DFT results

Calculations on NaLaOsH6 in F-43m with HSE06 yield a calculated band gap of 3.7 eV.